Calculated properties

Formula & Space group & Case & Functional & Result \\
\hline
tetragonal Sn$_2$AlTaO$_6$ & P4/mmm & - & MACE-MPA-0 (machine-learned potential) & volume per atom 12.4 A^3/atom \\
monoclinic InGa$_2$N$_3$ & Cm & (100) plane strained biaxially by +2%, remaining dimensions unchanged & PET-OMAD-S+D3(BJ) (machine-learned potential) & energy relative to the unstrained structure 12.28 meV per atom; mean in-plane stress σ$_∥$ (positive = tensile) 7.500 GPa \\
orthorhombic Ge$_2$GaSb$_3$Se$_8$ & C222 & - & MACE-MPA-0 (machine-learned potential) & volume per atom 25.5 A^3/atom \\
monoclinic SnPtSe$_4$ & P2/m & (100)-plane biaxial strain: -0.5% & r2SCAN+D3(BJ) & calculated minimum vertical band gap 0.965 eV \\
tetragonal SnAl$_2$HfO$_6$ & P4/mmm & at a pressure of 2 GPa & PET-OMAD-S (machine-learned potential) & volume per atom 9.9 A^3/atom \\
cubic niobium iron antimonide (NbFeSb) & F$\bar{4}$3m & uniaxial [001] strain of +3% & DFT-PBEsol & energy relative to the unstrained structure 13.01 meV per atom; σ (uniaxial, tension positive) 7.977 GPa \\
SiGeO4 & Cmmm & -2.25% biaxial strain in the (001) plane & DFT (LDA) & average electronic part of the relative permittivity 3.856; long-wavelength refractive index n$_∞$ averaged over polarisation directions 1.964 \\
chalcopyrite magnesium silicon arsenide & I$\bar{4}$2d & - & r2SCAN+D3(BJ) & elastic stiffness coefficient c$_{13}$ 57.24 GPa; elastic stiffness coefficient c$_{33}$ 78.03 GPa; elastic stiffness coefficient c$_{44}$ 48.38 GPa; Voigt-Reuss-Hill Poisson ratio ν$_{VRH}$ 0.296; polycrystalline longitudinal elastic wave velocity v$_l$ 5.532 km s⁻¹; v$_t$ (polycrystal) 2.976 km s⁻¹ \\